HSEsol run on ordered Ba0.25Ca0.75Se in P4/mmm, #123, (110)-oriented surface, 6.1 Å film finished: electron affinity = 1.9 eV
HSE run on CoTeBr in C2/m, sheet, 5 layers finished: theoretical smallest direct gap = 1.716 eV
GGA-PBEsol run on V5Mn6Ge in Cmmm, #65, (010)-oriented surface, 12.0 Å film (remark: doubtful) finished: net moment = 0.1 μB per atom
GGA-PBEsol run on CuFe2S3 in Pnma, #62, point defect H_i^{×}, 24-atom cell (remark: doubtful) finished: largest shift of a host atom = 0.085 Å
PBEsol+D3 run on Ga6P5As in P31m, #157, point defect Si_P (site 2 of 2), 1 in 15 (remark: doubtful: it includes the strain energy of another functional's geometry) finished: substitution energy = 1.7 eV
GGA-PBEsol run on InGa2Al3Sb6 in Cm, Ge substituting for Ga (site 2 of 2), 1 in 6 (remark: doubtful) finished: substitution energy = 0.8 eV
GGA-PBEsol run on Sc3AsTe2 in C2/c, #15 finished: density of states within about 0.4 eV of the Fermi level = 0.540 states/eV per atom
SOGGA run on Co5InRhNi in Pm, #6 finished: density of states within about 0.4 eV of the Fermi level = 1.118 states/eV per atom, spin polarisation near the Fermi level = -57.26 %, largest spin moment on one atom = 1.726 μB
r²SCAN run on CsGaSe2 in C2/c, As substituting for Se, 1 in 16 finished: substitution energy = 2.1 eV
HSE12s run on La3Cu2Zn7 in C2/m, #12, (100)-oriented surface, 4.4 Å film finished: work function = 3.1 eV
GGA-PBEsol run on ordered Sn0.1Ge0.2Si0.7 in P1, #1, point defect V_Si^{×} (site 2 of 7), 30-atom cell, from the pure elements (remark: doubtful) finished: defect formation energy = 2.0 eV
LDA run on SrRuAgP in P4/nmm, #129, (100)-oriented surface, 6.0 Å film finished: density of states within about 0.2 eV of the Fermi level = 0.617 states/eV per atom
PET-MAD-S 1.6 (machine-learned potential) run on Ca5NbN4F2 in Amm2, neutral Ca interstitial, 36-atom cell, from the pure elements finished: defect formation energy = 2.6 eV
MACE-MPA-0 (machine-learned potential) run on ordered Sn0.5Si0.5O2 in Cmmm, #65 finished: volume = 10 Å³ per atom
GGA-PBEsol run on Pd3Ag4 in Immm, #71, (100)-oriented surface, 5.6 Å film finished: surface energy = 1.5 J/m²
PET-OMat-S (machine-learned potential) run on Rh4Ni2In2BC in I4/mmm, #139 finished: shear modulus (Hill average) = 66.20 GPa, Young's modulus (Hill average) = 177.7 GPa, highest zone-centre vibration of the computed cell = 674.1 cm⁻¹, energy of mixing from Rh2NiInB and Rh2NiInC in the P4/mmm structure = -5.192 meV/atom, Poisson's ratio (Hill average) = 0.342, longitudinal speed of sound in a polycrystal = 5.325 km/s
HSE run on NaGaGeO4 in I-4, #82, point defect V_Ge^{×}, 35-atom cell, from the pure elements finished: defect formation energy = 11.7 eV
HSE run on TiCu4ZnAl2 in P4/mmm, #123 finished: density of states within about 0.4 eV of the Fermi level = 0.306 states/eV per atom
rVV10 run on Sn2Te3 in R-3m, #166, isolated sheet, 1 layer finished: theoretical band gap = 0.0 eV
GGA-PBEsol run on Mn5Fe2Ni3 in P4/mmm, (110) surface, 4.0 Å film (remark: doubtful) finished: spin polarisation near the Fermi level = -16.68 %
GFN1-xTB (tight binding) run on Ti4PdS8 in F-43m, #216 finished: theoretical gap between filled and empty levels = 0.000 eV
GGA-PBEsol run on In2Al5Sb7 in I-4m2, neutral Al vacancy (site 3 of 3), 28-atom cell, from the pure elements finished: defect formation energy = 2.4 eV
HSE run on chalcopyrite AgAlS2 finished: theoretical band gap = 3.2 eV [observed: band gap 3.13 eV (chalcopyrite)]
HSE12s run on HfNb3V2N6 in P3m1, #156, point defect Vac_N^{×} (site 1 of 6), 48-atom cell finished: density of states within about 0.4 eV of the Fermi level = 0.252 states/eV per atom
HSE run on Ta8Nb2C7S in Cc, far pair (remark: doubtful: it includes the strain energy of another functional's geometry) finished: interaction energy of the pair (negative for attraction) = -0.378 eV
GGA-PBEsol run on beta-Ga2O3 in C2/m, Cu substituting for Ga (4-fold site), 1 in 12 finished: theoretical gap between filled and empty levels = 0.000 eV
r²SCAN run on ordered PtSe1.5Te0.5 in Pm, #6, point defect Br_Te, 1 in 4 finished: density of states within about 0.4 eV of the Fermi level = 0.327 states/eV per atom
r²SCAN run on Sr2MgRhO6 in I4/m, #87, (100)-oriented surface, 8.3 Å film (remark: not the ground state) finished: surface energy = 1.3 J/m²
r2SCAN+rVV10 run on TiNi5 in F-43m, #216 finished: density of states within about 0.4 eV of the Fermi level = 1.166 states/eV per atom
HSEsol run on YZrB4 in P6/mmm, #191, (11-20)-oriented surface, 6.4 Å film finished: theoretical band gap = 0.0 eV
GGA-PBEsol run on YTa2Ni9 in R-3m finished: density of states within about 0.4 eV of the Fermi level = 1.030 states/eV per atom
GGA-PBEsol run on Ag2CdSiSeTe3 in Cm, #8, (010)-oriented surface, 17.5 Å film finished: electron affinity = 4.5 eV